DFT results

compound & space group & method & result \\
\hline
Ga$_2$GeP$_4$Zn & I$\bar{4}$2m, no. 121 & r2SCAN & strain ε of the best symmetry-retaining coincidence lattice with Si(001) 0.1 %; minimal coincident interface area (MCIA) with Si(001) at 2% tolerance 30 Å²; in-plane strain for the best simple symmetry-conserving match to the silicon (001) substrate 0.1 %; misfit strain for the best simple lattice match to Si(001) 0.1 % \\
Be$_5$P$_8$Zn$_7$ & P$\bar{4}$m2, no. 115 & r2SCAN & strain ε of the best symmetry-retaining coincidence lattice with Si(001) 0.1 %; in-plane strain for the best simple symmetry-conserving match to the silicon (001) substrate 0.1 %; misfit strain for the best simple lattice match to Si(001) 0.1 % \\